First-principles data

[RPBE//r²SCAN+rVV10] Ge(100)-(2×1):H with one H per dimer atom, etch step (*Ge)2(*GeH)GeF + HF(g) + H2O(g) → (*Ge)(*GeH)GeF2 + *GeH + H2O(g) (HF breaking the Ge-Ge back bond, with H2O as the proton's relay), in-plane cell area of 1.28 nm² (remark: r2SCAN+rVV10 missed its lab check on barriers): reaction barrier measured from the adsorbed initial state = 1.66 eV, relative TS energy (separated reactants = 0) = 1.41 eV, ΔE‡_rev (adsorbed products → TS) = 1.04 eV
[HSE06 on r²SCAN geometries] amorphous InZnO_x (In/Zn = 2/1), O atom (bonded to 3 In and 1 Zn; 2.65 Å from the defect) at interstitial H (charge -1; as a hydroxyl; nearest metals Zn at 2.6 Å, In at 2.7 Å, In at 2.8 Å, Zn at 2.9 Å and In at 3.1 Å) (remark: such values missed their lab check; a learned potential made the glass; it may ionize in a larger cell; metals trap two of the electrons, and in HSE06 such forms are almost never as stable as charge +1): nuclear quadrupole coupling constant C_Q of ¹⁷O = 3.79 MHz